crystal  space group  method  result
tetragonal Mo₃CaP  No. 139  r2SCAN meta-GGA  average volume per atom 18 Å³ per atom
monoclinic RuNi₃Sb₃  No. 9  r2SCAN+rVV10  E_f -0.2 eV atom⁻¹